Simulation summary

Al$_2$B$_2$PAs$_3$ (No. 8)
functional: GGA-PBEsol
mean electron mass: 0.28 m_e

lithium tantalum nitride LiTaN$_2$ (No. 166)
functional: DFT-LDA
mean electron mass: 0.53 m_e

In$_3$Al$_3$P$_5$As (No. 156)
functional: BEEF-vdW
mean electron mass: 0.14 m_e

BaSrF4 (P4/nmm), 2 + 2 superlattice
functional: GGA-PBEsol
mean electron mass: 0.50 m_e

Rb$_6$ICl$_5$ (No. 189)
functional: r²SCAN
mean electron mass: 0.42 m_e

MgZn$_2$S$_2$Se (No. 44)
functional: r²SCAN
mean electron mass: 0.20 m_e

Ba$_3$Sc$_3$Ge$_2$SbO$_{14}$ (No. 150)
functional: r²SCAN
mean electron mass: 0.66 m_e

sodium indium aluminum sulfide Na$_2$InAlS$_4$ (No. 82)
functional: PBEsol+D3(BJ)
remark: doubtful: it relaxed to a cell whose proportions differ from the given one's by over 8%
mean electron mass: 0.29 m_e